DFT results

We ran DFT-r2SCAN on a neutral H interstitial in CsCl-type CaTl in Pm-3m (32-atom cell) and found that its maximum host-atom displacement Δr_max is 0.286 Å.
When a neutral F interstitial in RbKRhF6 in F-43m (36-atom cell) is calculated with DFT-PBEsol, the maximum host-atom displacement Δr_max is 0.551 Å.
When a neutral native Si interstitial (Si_i) in Mg2SnSiN4 in I-4, no. 82 (32 atoms/cell) is calculated with DFT-PBEsol, the maximum host-atom displacement Δr_max is 0.731 Å.
When a neutral native N interstitial (N_i) in In5AlN6 in P3m1, no. 156 (36 atoms/cell) is calculated with DFT-PBE, the maximum host-atom displacement Δr_max is 0.726 Å.
When a neutral native Cl interstitial (Cl_i) in BiTeCl in P63mc, no. 186 (biaxially strained by +1.6% in the (0001) plane (ordered-cell indices), supercell of 24 atoms) is calculated with PBE+D3(BJ), the maximum host-atom displacement Δr_max is 0.601 Å.
We ran DFT (LDA) on neutral C in an interstitial position (C_i) in Ru in Fm-3m, no. 225 (27 atoms/cell) and found that its maximum host-atom displacement Δr_max is 0.103 Å.
We ran DFT-PBEsol on neutral H in an interstitial position (H_i) in LaCuOS in P4/nmm, no. 129 (32 atoms/cell) and found that its maximum host-atom displacement Δr_max is 0.205 Å.
When neutral H in an interstitial position (H_i) in NiS in P42/mmc, no. 131 (32 atoms/cell) is calculated with DFT-PBE, the maximum host-atom displacement Δr_max is 0.074 Å.
We ran DFT-PBE on a neutral vacant O site (Va_O) (site 2 of 4) in BaSrTi2O6 in P4mm, no. 99 (30 atoms/cell) and found that its maximum host-atom displacement Δr_max is 0.263 Å.
When neutral H in an interstitial position (H_i) in MgZn2O3 in P2/m, no. 10 (48 atoms/cell) is calculated with DFT-PBE, the maximum host-atom displacement Δr_max is 0.267 Å.
We ran DFT-PBEsol on neutral O in an interstitial position (O_i) in ZrWC2 in R-3m, no. 166 (28 atoms/cell) and found that its maximum host-atom displacement Δr_max is 0.210 Å.
When a neutral N interstitial in rock-salt TiN in Fm-3m (32-atom cell) is calculated with DFT-PBE, the maximum host-atom displacement Δr_max is 0.647 Å.